Zr₄NiS₈ [#12], (100) surface plane, 4.2-Å-thick slab by DFT (r2SCAN) -> N(E) within ~0.2 eV of EF 0.428 states/eV per atom
Ba₄Ag₂N, film with its surfaces parallel to the (010) planes, thickness: approx. 12 Å, indexing: ordered cell by hybrid DFT (HSE06) -> N(E) within ~0.2 eV of EF 0.722 states/eV per atom
ZrW₂MoN₂ [#99], (110) surface plane, 8.5-Å-thick slab by rev-vdW-DF2 -> N(E) within ~0.2 eV of EF 0.686 states/eV per atom
Au3Cu2In [Cmmm], (010) surface, 6.5 Å film by hybrid DFT (HSE06) -> N(E) within ~0.2 eV of EF 0.260 states/eV per atom
Rh₅Ni₄ [#139] by hybrid DFT (HSE06) -> N(E) within ~0.2 eV of EF 0.380 states/eV per atom, spin polarization near the Fermi level -29.11 %, maximum spin magnetic moment on a single atom 1.242 μB
V5Pd [C2/m], (100) surface, 8.9 Å film by hybrid DFT (HSE06) -> N(E) within ~0.2 eV of EF 0.567 states/eV per atom
PtCu₆ [#148] by DFT (PBEsol) -> N(E) within ~0.2 eV of EF 0.314 states/eV per atom, Voigt–Reuss–Hill shear modulus 57.25 GPa, aggregate Young's modulus Y (VRH) 155.6 GPa, C11 284.6 GPa, C12 144.3 GPa, C13 122.8 GPa
PdAuSnBi [#156], (112̄0) surface plane, 8.6-Å-thick slab by BLYP -> N(E) within ~0.2 eV of EF 0.505 states/eV per atom